Simulation summary

PBEsol gives Mg2AlB6 (magnesium aluminum boride) [P6/mmm] an electronic DOS in a window of about ±0.4 eV centered on the Fermi energy of 0.158 states/eV per atom.
r2SCAN gives a B-on-C substitution in TaMoCN [P-6m2] (25% B) an electronic DOS in a window of about ±0.4 eV centered on the Fermi energy of 0.508 states/eV per atom.
r2SCAN gives a Zr-on-Ti substitution (site 2 of 2) in Ti5CoIn2N2 (titanium cobalt indium nitride) [I4/mmm] (5% Zr) (remark: not the ground state) an electronic DOS in a window of about ±0.4 eV centered on the Fermi energy of 0.707 states/eV per atom, a spin polarization near the Fermi level of -14.95 %, a net spin magnetic moment per cell of 10.6 μ_B and a maximum local spin moment of 1.359 μ_B.
MS2 gives a sheet of YNbSe6 an electronic DOS in a window of about ±0.4 eV centered on the Fermi energy of 0.276 states/eV per atom.
r2SCAN gives In substituting for W (site 2 of 2) in NbW2MoSe8 [P3m1] (1 in 8) an electronic DOS in a window of about ±0.4 eV centered on the Fermi energy of 0.343 states/eV per atom.
optB86b-vdW predicts that a Pb-on-Sb substitution (6-fold site) in CaSb2 (calcium antimonide) [P21/m] (1 in 16) has an electronic DOS in a window of about ±0.4 eV centered on the Fermi energy of 0.307 states/eV per atom.
PBE gives a Cd-on-Al substitution (site 2 of 5) in ordered W0.5Mo0.5Al5 [P312] (1 in 30) an electronic DOS in a window of about ±0.4 eV centered on the Fermi energy of 0.229 states/eV per atom.
SCAN predicts that ZrNbC2 (zirconium niobium carbide) [R-3m] has an electronic DOS in a window of about ±0.4 eV centered on the Fermi energy of 0.298 states/eV per atom.
rev-vdW-DF2 predicts that the neutral Al vacancy (next to 6 Al and 6 Nb) in HfNb3Al2C2 (hafnium niobium aluminum carbide) [P3m1] (32-atom cell) has an electronic DOS in a window of about ±0.4 eV centered on the Fermi energy of 0.398 states/eV per atom.
PBEsol+SOC gives HfTaPd2Si4 (hafnium tantalum palladium silicide) [Pm] (under -1% of biaxial strain in the (100) plane (on the ordered crystal's own axes)) an electronic DOS in a window of about ±0.4 eV centered on the Fermi energy of 0.387 states/eV per atom.
PBE predicts that the neutral Zr vacancy (site 1 of 2) in ordered Hf0.4Zr0.6N [C2/m] (30-atom cell) has an electronic DOS in a window of about ±0.4 eV centered on the Fermi energy of 0.249 states/eV per atom.
r2SCAN predicts that Ag3Pt [Pm-3m] has an electronic DOS in a window of about ±0.4 eV centered on the Fermi energy of 0.257 states/eV per atom.
PBE predicts that intermetallic LaCoAl4 [Pmma] has an electronic DOS in a window of about ±0.4 eV centered on the Fermi energy of 0.300 states/eV per atom.
PBE+D3 gives Ag substituting for Au in η-AuSn4 [Ccce] (25% Ag) an electronic DOS in a window of about ±0.4 eV centered on the Fermi energy of 0.421 states/eV per atom.
LDA predicts that a neutral Te-on-Sn antisite defect in ZrSnTe4 (zirconium tin telluride) [P2/m] (24-atom cell) has an electronic DOS in a window of about ±0.4 eV centered on the Fermi energy of 0.495 states/eV per atom.
r2SCAN gives a Zn-on-Si substitution (site 1 of 2) in TiNiSi2 (titanium nickel silicide) [Pmm2] (1 in 16) an electronic DOS in a window of about ±0.4 eV centered on the Fermi energy of 0.474 states/eV per atom.